{"formula": "Ba3CoO6", "sg": "C2/m", "xc": "LDA", "density of states within about 0.2 eV of the Fermi level [states/eV per atom]": 0.621, "spin polarisation near the Fermi level [%]": -97.39, "largest spin moment on one atom [μB]": 1.443}